First-principles data

Sr₂Fe₂O₅ in Ima2, #46 by r²SCAN+U, with HSE06's ε∞ -> static dielectric constant κ 18.4